DFT results

amorphous Ru50Zr50 with one added Sb atom, largest-void insertion with ionic relaxation, mean of the per-site values
functional: PBEsol on r2SCAN geometries
remark: not checked against measurements; a learned potential made the glass
heat of solution relative to bulk Sb: -0.41 eV
solution energy at the easiest hop's saddle against bulk Sb: 0.82 eV

molybdenum phosphide (#187), chromium substitutional on molybdenum
functional: DFT (r2SCAN)
remark: not checked against measurements
solution energy of Cr relative to bulk Cr and bulk Mo: 0.88 eV

OsAl (#221), cobalt substitutional on osmium, element-rich limits at μi = μi(pure element) or where a vacancy formation energy reaches zero, other compounds neglected
functional: RPBE on r2SCAN geometries
remark: not checked against measurements
solution energy of Co under Os-rich conditions, relative to bulk Co: -0.24 eV
solution energy of Co under Al-rich conditions, relative to bulk Co: -0.96 eV

ScAl (#221), beryllium substitutional on scandium, element-rich limits at μi = μi(pure element) or where a vacancy formation energy reaches zero, other compounds neglected
functional: RPBE on r2SCAN geometries
remark: not checked against measurements; may not be converged with the cell's size
solution energy of Be under Sc-rich conditions, relative to bulk Be: 1.52 eV
solution energy of Be under Al-rich conditions, relative to bulk Be: 0.66 eV

amorphous HfSiO4 with one added K atom, defect charge +1, EF at mid-gap, mean over cells (lowest-energy site in each)
functional: r2SCAN+rVV10 on r2SCAN geometries
remark: not checked against measurements; a learned potential made the glass; the glass settled further in some cells
heat of solution relative to bulk K: -3.29 eV
solution energy (atomic K reference): -4.21 eV

a-HfAl2O5, one triplet O2 molecule, energetically preferred site in one glass model, centered 2.04 Å from the nearest atom of the unperturbed network, closest approach O–O at 2.21 Å
functional: r2SCAN+rVV10
remark: not checked against measurements; a learned potential made the glass; bonds of the glass change; the search can miss sites where the gas takes an electron or reacts; the gas is partly an ion, which semilocal DFT favours; some of the gas's spin passes to the glass
solution energy (relative to the free gas, negative if bound): 1.52 eV
ΔZPE of dissolution: 0.07 eV

nickel monoaluminide (#221), osmium substitutional on nickel
functional: optB86b-vdW on r2SCAN geometries
remark: not checked against measurements
solution energy of Os relative to bulk Os and bulk Ni: 0.63 eV

ruthenium dioxide (#136), carbon at an interstitial site, energetically preferred site, surrounded by 4 O, C chemical potential set by diamond
functional: DFT (r2SCAN)
remark: not checked against measurements; run without spin, though r2SCAN would give the crystal moments
solution energy E_sol excluding zero-point energy: 2.56 eV

excess Ni atom dissolved in porous OSG (SiCOH) at two methyl groups per three Si, defect charge +1, EF at mid-gap, mean over cells (lowest-energy site in each)
functional: PBEsol on r2SCAN geometries
remark: not checked against measurements; the glass is a bond-switching model
heat of solution relative to bulk Ni: 3.14 eV
solution energy (atomic Ni reference): -2.32 eV

dinickel silicide (#62), lithium substitutional on nickel, lowest of the nonequivalent sites, elemental-reference or zero-vacancy-energy bounds for the rich limits, equilibrium with other compounds disregarded
functional: PBEsol on r2SCAN geometries
remark: not checked against measurements
solution energy of Li under Ni-rich conditions, relative to bulk Li: 0.45 eV
solution energy of Li under Si-rich conditions, relative to bulk Li: -0.49 eV

NbN (P-6m2), O trapped at a vacancy of Nb, O next to 2 Nb and 4 N, including the vacancy's formation, O taken from O2 gas, removed Nb referred to the pure element
functional: DFT (r2SCAN)
remark: not checked against measurements
solution energy E_sol excluding zero-point energy: 3.01 eV
heat of solution with zero-point correction: 3.06 eV

amorphous CaMgSi2O6, one H2 molecule, at one cell's lowest site, centred 2.56 Å from the nearest atom of the undisturbed glass, closest contact H to O 2.37 Å
functional: PBE0-D3(BJ) on r2SCAN+rVV10 geometries
remark: not checked against measurements; a learned potential made the glass
solution energy (relative to the free gas, negative if bound): -0.06 eV